{"compound": "cesium sodium gold chloride Cs₂NaAuCl₆", "space_group": "I4/mmm, tetragonal", "system": "+1.2% isotropic strain within the (110) plane", "method": "MACE-MPA-0+D3(BJ) (machine-learned potential)", "strain energy per atom [meV atom⁻¹]": 1.067, "average in-plane normal stress (+ tensile, − compressive) [GPa]": 0.449}
{"compound": "cobalt nickel telluride CoNiTe₂", "space_group": "P3̄m1, trigonal", "system": "under uniaxial strain of -2% in the [0001] direction", "method": "DFT (LDA)", "DOS within ~0.2 eV of E_F [states/eV per atom]": 0.774, "mean Fermi velocity ⟨v_F⟩ [10⁵ m/s]": 3.441}
{"compound": "C₂SiTi", "space_group": "P6₃mc, hexagonal", "system": "+3% isotropic strain within the (0001) plane", "method": "DFT-HSE06", "calculated E_gap [eV]": 1.9}
{"compound": "Cu₅NiSn₂ intermetallic", "space_group": "Pmm2, orthorhombic", "system": "under uniaxial strain of +1.6% in the [010] direction", "method": "DFT (LDA)", "DOS within ~0.2 eV of E_F [states/eV per atom]": 0.357}
{"compound": "MnFePtCo intermetallic", "space_group": "Pmmm, orthorhombic", "method": "DFT-PBEsol", "mean atomic volume [Å3/atom]": 12}
{"compound": "Pb4SSe3", "space_group": "Pmm2", "method": "GW (G₀W₀@PBEsol)", "remark": "doubtful: the step to a band edge, which was taken from another method's bands, may not hold here", "calculated E_gap [eV]": 0.5}
{"compound": "AuCuPdSn intermetallic", "space_group": "P3m1, trigonal", "method": "DFT-PBEsol", "formation energy from the elements [eV atom⁻¹]": 0.0}
{"compound": "ZrTiSi4", "space_group": "C2/m", "system": "+0.5% biaxial strain in the (010) plane", "method": "DFT-PBEsol", "DOS within ~0.4 eV of E_F [states/eV per atom]": 0.290, "strain energy per atom [meV atom⁻¹]": 0.592, "average in-plane normal stress (+ tensile, − compressive) [GPa]": 1.262}